DFT results

r²SCAN gives the (110) tetragonal YMg2Sr surface [P4/mmm] (11.1 Å thick film) a surface energy of 0.7 J m⁻².

GGA-PBEsol predicts that triclinic Sc6Te5BrS6 [P-1] (distant pair) (remark: doubtful: this method may have relaxed the cell to another structure than the given one) has a near-Fermi-level density of states (DOS, window half-width ≈ 0.4 eV) of 0.352 states/eV per atom and a pair interaction energy (negative = attractive) of -0.087 eV.

LDA predicts that tetragonal Ni4LaSi2 [I4/mcm] has a near-Fermi-level density of states (DOS, window half-width ≈ 0.4 eV) of 0.644 states/eV per atom.

GGA-PBEsol gives an Al substitutional on Sc (AlSc) (4-fold site) in rhombohedral ZnSc2O4 [R3m] (1/8 substitution) a calculated largest energy gap near the Fermi level of 3.127 eV and a calculated ε(lowest unoccupied) − ε(highest occupied) of 3.127 eV.

r²SCAN predicts that the (311) L12 Ir3V surface (3.4 Å thick film) has a mean distance to the closest neighbouring atom of 2.476 Å, a slab thickness d between the centres of the outermost atoms of 2.127 Å and a closest atom–atom distance of 2.408 Å.

MEAM (force field) gives the (001) monoclinic Al2Ni3Co2 surface [C2/m] (11.2 Å thick film) a surface energy of 1.9 J m⁻².

r²SCAN predicts that the (110) cubic Cr3W surface [Fm-3m] (10.3 Å thick film) has an electron work function of 4.8 eV.

GGA-PBEsol predicts that monoclinic BiScS2 [C2/c] has an enthalpy of formation of -1.3 eV atom⁻¹.

GGA-PBEsol predicts that monoclinic Sr2ZnPBi [P2_1/m] (remark: without LO-TO splitting) has a top zone-centre optical mode of 363 cm-1.

BEEF-vdW predicts that rhombohedral Al2Cu3Pt2 [R3m] has a near-Fermi-level density of states (DOS, window half-width ≈ 0.2 eV) of 0.428 states/eV per atom.

As measured, U2AsN2 (P-3m1) has a = 3.833, c = 6.737 Å (Ce2O2S type). GGA-PBEsol gives trigonal U2AsN2 [P-3m1] a unit cell dimension a of 3.776 Å, a length of lattice vector c of 6.643 Å, a crystal density of 11.72 g/cc, a mean distance to the closest neighbouring atom of 2.371 Å and a closest atom–atom distance of 2.238 Å.

In experiments on undoped SiC (21R, R3m), the band gap is 2.86 eV (exciton energy gap, at 4.2 or 6 K). GFN1-xTB (tight binding) gives S substituting for C (site 6 of 7) in 21R-SiC [R3m] (14.3% S) a calculated largest energy gap near the Fermi level of 0.375 eV and a calculated ε(lowest unoccupied) − ε(highest occupied) of 0.207 eV.

r²SCAN+D3(BJ) gives the (100) orthorhombic ZnBeS2 surface [Pna2_1] (15.5 Å thick film) a surface energy of 0.7 J m⁻².

GGA-PBEsol gives a neutral Ca-on-Ba antisite (CaBa) in rhombohedral Ca3Sr2Ba2 [R-3m] (28-atom cell, μi = μi(pure element)) a formation energy of 0.0 eV.

HSE gives the (110) tetragonal HfRb4Te4 surface [I-42m] (15.7 Å thick film) a surface energy of 0.2 J m⁻².

r²SCAN gives monoclinic Sc3YTe8 [C2] a crystal density of 6.056 g/cc, a mean distance to the closest neighbouring atom of 2.931 Å, a unit cell dimension a of 7.184 Å, a lattice parameter b of 14.03 Å, a length of lattice vector c of 7.274 Å and a β (conventional cell) of 111.4 °.

r²SCAN gives a neutral Sn vacancy (13-fold site) in Yb2Au3Sn2 [C2/m] (42-atom cell) (remark: doubtful: the average over energy may be far from the value at the Fermi level itself, and can even change the other way) a near-Fermi-level density of states (DOS, window half-width ≈ 0.4 eV) of 4.051 states/eV per atom.

HSE12s predicts that the (10-10) surface of HfTaGaC [P-3m1] (13.7 Å film) has a calculated Eg of 0.0 eV.

optB86b-vdW predicts that tetragonal InSc2YC [P4/mmm] has a mean atomic volume of 20 Å³ per atom.

MS1 predicts that a Cd substitutional on Sc (CdSc) (4-fold site) in rhombohedral Sc4MgCaO8 [R3m] (1/16 substitution) (remark: doubtful: it includes the strain energy of another functional's geometry) has a substitutional energy of 7.7 eV.

r²SCAN+SOC predicts that a vanadium substitutional on Mo (site 2 of 2) in hexagonal Mo3K2As3 [P-6m2] (1/12 substitution) (remark: doubtful: it includes the strain energy of another functional's geometry) has a substitutional energy of -0.2 eV.

r²SCAN predicts that an Ag substitutional on Au (AgAu) (14-fold site) in rhombohedral In2Au4ScLa [R-3m] (1/16 substitution) has a near-Fermi-level density of states (DOS, window half-width ≈ 0.4 eV) of 0.433 states/eV per atom.

GGA-PBEsol predicts that a neutral Ca-on-Sr antisite in SrCa3Mg4 [P4/mmm] (32-atom cell) has a near-Fermi-level density of states (DOS, window half-width ≈ 0.4 eV) of 0.857 states/eV per atom.

HSE03 predicts that the (110) tetragonal AlCoIrTi surface [P4mm] (10.6 Å thick film) has a calculated Eg of 0.0 eV.

r²SCAN predicts that the neutral As vacancy (VAs) (site 1 of 4) in orthorhombic ordered In0.4Al0.6P0.2As0.8 [Imm2] (30 atoms per supercell) has an average outward movement of the atoms coordinating the defect site of -0.145 Å and a maximum host-atom displacement of 0.794 Å.

GGA-PBEsol gives the (010) monoclinic Rb5H3Cl2 surface [C2/m] (4.3 Å thick film) (remark: doubtful: the cells may differ in a second way, such as a distortion that only some of them made, so their differences needn't come from the stated change) a surface energy of 0.2 J m⁻².

HSE gives a neutral Ga-on-Co antisite in AgCo2GaF8 [Cmmm] (24-atom cell) (remark: not the ground state; doubtful: the moment doesn't fit the electron count, so bands are partly filled on this k-mesh) a calculated largest energy gap near the Fermi level of 1.212 eV, a calculated ε(lowest unoccupied) − ε(highest occupied) of 0.000 eV, a total spin moment per cell of 8.25 Bohr magnetons and a largest local spin magnetic moment μ_spin of 2.792 Bohr magnetons.

GGA-PBEsol predicts that a Sb substitutional on Bi (SbBi) in orthorhombic BiCu3S4 [Pmn2_1] (1/4 substitution) has a near-Fermi-level density of states (DOS, window half-width ≈ 0.4 eV) of 0.567 states/eV per atom.

BEEF-vdW gives In substituting for Si (site 4 of 5) in SnSi9 [Cm] (1 in 45) a calculated largest energy gap near the Fermi level of 0.318 eV and a calculated ε(lowest unoccupied) − ε(highest occupied) of 0.000 eV.

vdW-DF-C09 predicts that a sheet of AuInTe2 has an ionisation energy of 5.7 eV.

r²SCAN gives tetragonal InZnScY [P4_2/mmc] an enthalpy of formation of -0.5 eV atom⁻¹.

r²SCAN+rVV10 predicts that a Te substitutional on Nb (TeNb) in tetragonal yttrium orthoniobate [I4_1/a] (25% Te doping) has a total spin moment per cell of 1 Bohr magnetons.